Computed values

Q: What does r²SCAN give for Be2SiSe4 in I-4?
A: The mass per unit volume is 4.28 g/cm^3, the energy above the lowest-energy combination of other phases is 56 meV atom⁻¹ and the cohesive energy is 3.90 eV atom⁻¹.

Task: estimate the r2SCAN+U result for Cu3Ti2O6 in C2/m.
Answer: mass per unit volume 4.59 g/cm^3 and energy above the lowest-energy combination of other phases 60 meV atom⁻¹

Q: What does r2SCAN+U+rVV10 give for SrCu2O3 in Cmmm?
A: The mass per unit volume is 5.58 g/cm^3 and the energy above the lowest-energy combination of other phases is 13 meV atom⁻¹.

Task: estimate the r2SCAN+rVV10 result for BaSnN2 in R-3m.
Answer: mass per unit volume 7.49 g/cm^3, energy above the lowest-energy combination of other phases 262 meV atom⁻¹ and cohesive energy 4.13 eV atom⁻¹

Q: What does r²SCAN give for Li2Zr7S9 in P-6m2?
A: The mass per unit volume is 4.89 g/cm^3, the cohesive energy is 5.66 eV atom⁻¹ and the D(E_F) is 0.235 per eV per atom.

Q: What does r²SCAN give for ThN2 in I4/mmm?
A: The mass per unit volume is 10.91 g/cm^3, the energy above the lowest-energy combination of other phases is 191 meV atom⁻¹, the cohesive energy is 6.42 eV atom⁻¹ and the D(E_F) is 0.29 per eV per atom.

Task: estimate the r²SCAN result for Y4Al2O in I4/mmm.
Answer: mass per unit volume 4.19 g/cm^3, energy above the lowest-energy combination of other phases 81 meV atom⁻¹, cohesive energy 4.91 eV atom⁻¹ and D(E_F) 0.33 per eV per atom

Task: estimate the r²SCAN result for Li5Mn4Ga5CrTe15 in Cm.
Answer: mass per unit volume 4.69 g/cm^3, energy above the lowest-energy combination of other phases 50 meV atom⁻¹ and cohesive energy 3.06 eV atom⁻¹

Q: What does r²SCAN give for Mg2CoH6 in Cm?
A: The mass per unit volume is 2.39 g/cm^3, the energy above the lowest-energy combination of other phases is 22 meV atom⁻¹ and the cohesive energy is 2.71 eV atom⁻¹.

Task: estimate the r2SCAN+rVV10 result for Mg4VS5 in I4/m.
Answer: mass per unit volume 2.98 g/cm^3, energy above the lowest-energy combination of other phases 29 meV atom⁻¹ and cohesive energy 4.36 eV atom⁻¹

Q: What does r²SCAN give for Sm3O3(PO4) in C2/m?
A: The mass per unit volume is 6.11 g/cm^3 and the energy above the lowest-energy combination of other phases is -24 meV atom⁻¹.

Q: What does r²SCAN give for LaAuPb in P63mc?
A: The mass per unit volume is 11.00 g/cm^3, the energy above the lowest-energy combination of other phases is 39 meV atom⁻¹, the cohesive energy is 4.23 eV atom⁻¹ and the D(E_F) is 0.06 per eV per atom.

Task: estimate the r²SCAN result for Gd2SbO2 in Cmce.
Answer: mass per unit volume 7.56 g/cm^3, energy above the lowest-energy combination of other phases -52 meV atom⁻¹ and cohesive energy 6.16 eV atom⁻¹

Q: What does r2SCAN+U give for RaCu2O4 in P4/mnc?
A: The mass per unit volume is 5.92 g/cm^3 and the energy above the lowest-energy combination of other phases is 49 meV atom⁻¹.

Task: estimate the r²SCAN result for Pt6AsTe3 in R3m.
Answer: mass per unit volume 13.12 g/cm^3, energy above the lowest-energy combination of other phases 48 meV atom⁻¹, cohesive energy 4.65 eV atom⁻¹ and D(E_F) 0.31 per eV per atom

Task: estimate the r²SCAN result for Pd17Ga5Th10O18 in I4/mmm.
Answer: mass per unit volume 10.45 g/cm^3, energy above the lowest-energy combination of other phases 60 meV atom⁻¹, cohesive energy 6.38 eV atom⁻¹ and D(E_F) 0.19 per eV per atom

Task: estimate the rev-vdW-DF2 result for ZrMo6O20 in P-1.
Answer: mass per unit volume 4.22 g/cm^3

In the lab, AgAlS2 (I-42d) shows a density of 3.94 g/cm³ (chalcopyrite).
Task: estimate the r²SCAN result for chalcopyrite silver aluminum sulfide.
Answer: mass per unit volume 3.89 g/cm^3, energy above the lowest-energy combination of other phases -79 meV atom⁻¹ and cohesive energy 4.01 eV atom⁻¹

Q: What does r2SCAN+rVV10 give for (BF3)(PF3) in P213?
A: The mass per unit volume is 2.09 g/cm^3, the energy above the lowest-energy combination of other phases is 45 meV atom⁻¹ and the cohesive energy is 4.63 eV atom⁻¹.

Q: What does r²SCAN give for LaOS in Cmce?
A: The mass per unit volume is 5.29 g/cm^3, the energy above the lowest-energy combination of other phases is -2 meV atom⁻¹ and the cohesive energy is 6.14 eV atom⁻¹.

Task: estimate the r2SCAN+rVV10 result for Ti6ZnAl2 in I4/mmm (ISPIN = 1).
Answer: mass per unit volume 4.63 g/cm^3, cohesive energy 4.53 eV atom⁻¹ and D(E_F) 1.076 per eV per atom

Task: estimate the r2SCAN+D4 result for PtBi6Te2 in P-3m1.
Answer: mass per unit volume 9.79 g/cm^3, energy above the lowest-energy combination of other phases 107 meV atom⁻¹ and D(E_F) 0.415 per eV per atom

Q: What does r²SCAN give for TiVC2 in P4/mmm?
A: The mass per unit volume is 5.38 g/cm^3, the energy above the lowest-energy combination of other phases is 52 meV atom⁻¹, the cohesive energy is 6.89 eV atom⁻¹ and the D(E_F) is 0.40 per eV per atom.

Task: estimate the r2SCAN+U result for Mg3Ni4O8 in P1.
Answer: mass per unit volume 5.08 g/cm^3 and energy above the lowest-energy combination of other phases 49 meV atom⁻¹